First-principles data

Compound & Symmetry & Case & Method & Remark & Isotropic surface stress f (tensile positive) [N/m] \\
\hline
zinc blende cobalt mononitride & - & (110) face, terminated by CoN over CoN & DFT-r2SCAN & - & 1.4 \\
Sn₃Se₄ & R3̄m & (011̄8) face, terminated by a half layer of SnSe₂ over Se & r2SCAN+rVV10 & - & 0.7 \\
K2Sn2O3 & I213 & (100) surface, ending in half a plane of K4O2 over O & DFT-r2SCAN & The ionisation energy lies outside the usual range, so it may be wrong & -1.0 \\
MgTiZn₂ & P4/mmm & (111) face, terminated by MgTiZn₂ over MgTiZn₂ & DFT-r2SCAN & - & 0.6 \\